Simulation summary

| Formula | Symmetry | Functional | Result |
|---|---|---|---|
| Sr7Mn4O12 | P2_1/c, #14 | r2SCAN+U | bulk over shear modulus 1.72; longitudinal sound speed 5.58 km/s; transverse sound speed 3.19 km/s; mean sound speed 3.55 km/s; Debye temperature 432 K; minimum lattice thermal conductivity 1.1 W/(m K) |
| C4H8Br2O2Zn | P2_1/c, #14 | r2SCAN+rVV10 | electrons per atom (filled shells, Zn 3d) 10; band centre from the valence band top (filled shells, Zn 3d) -5.03 eV; electrons per atom (filled shells, H 1s) 0.7; band centre from the valence band top (filled shells, H 1s) -5.01 eV; electrons per atom (filled shells, C 2p) 2.8; band centre from the valence band top (filled shells, C 2p) -5.15 eV |